monoclinic Cd3HgS3Te in Pc / r2SCAN / formation energy -0.61 eV/atom